{"formula": "O(2×1)/Mo(110) with threefold-hollow adsorption at θ_O = 0.5", "case": "surface Mo atom (bonded to O and 10 Mo, and to Cl of the adsorbate; 1.1 Å below the adsorbate-free surface's top heavy atom; one of 2 alike) beside reacted SiH2Cl2 (split into ClH2Si (on O) and Cl (on Mo)), adsorption density 0.89 nm⁻²", "xc": "r²SCAN ΔSCF on r²SCAN+rVV10 geometries", "remark": "its lab check passed, but had no case like this; other products may be lower", "binding energy Eb of the molybdenum 3d5/2 level with respect to the Fermi energy after calibration to one experimental line [eV]": 228.10, "ΔEB(Mo 3d5/2) relative to the substrate line [eV]": 0.21, "Mo 3d5/2 core-level shift excluding final-state screening, relative to the same line of the substrate [eV]": 0.35, "relaxation contribution to the Mo 3d5/2 chemical shift with respect to the substrate peak [eV]": -0.14}